Calculations on BaTiAs2 in P63/mmc (on the lattice of BaHfAs2) with HSE06 yield a lowest q = 0 optical phonon frequency ν_opt (minus sign if imaginary) of 56.87 cm⁻¹.

Calculations on Zn3HfTi2N6 in C2/m with r2SCAN yield a lowest q = 0 optical phonon frequency ν_opt (minus sign if imaginary) of -128.5 cm⁻¹.

Calculations on Mn₃CrHf₂ in R-3m (under uniaxial strain of -1.5% in the [1-100] direction) with MACE-MPA-0 (machine-learned potential) yield a lowest q = 0 optical phonon frequency ν_opt (minus sign if imaginary) of 127.3 cm⁻¹.

Calculations on Al₃Cu₂NiHfY₂ in Amm2 with SevenNet-l3i5 (machine-learned potential) yield a lowest q = 0 optical phonon frequency ν_opt (minus sign if imaginary) of 82.44 cm⁻¹.

Calculations on Ga5P2As2Sb in R3m (-0.5% biaxial strain in the (10-10) plane) with r2SCAN yield a lowest q = 0 optical phonon frequency ν_opt (minus sign if imaginary) of 40.34 cm⁻¹.

With HSE06, we obtain for MoKCs₂BrF₅ in I4mm (+3% (001) biaxial strain, out-of-plane dimension fixed) a lowest q = 0 optical phonon frequency ν_opt (minus sign if imaginary) of 47.66 cm⁻¹.

Calculations on NiIrLa in P-6m2 with GAM yield a lowest q = 0 optical phonon frequency ν_opt (minus sign if imaginary) of 90.79 cm⁻¹.

Calculations on Mg₆S₅Se in P-3m1 with MACE-MPA-0 (machine-learned potential) yield a lowest q = 0 optical phonon frequency ν_opt (minus sign if imaginary) of 63.57 cm⁻¹.